First-principles data

RPBE//rev-vdW-DF2 predicts that the reaction TiF4* + H* → TiF3* + HF* on Al-terminated Al3Ti(110) (remark: this method puts whole depositions too far uphill) has a reaction energy (each species adsorbed separately) of 1.84 eV.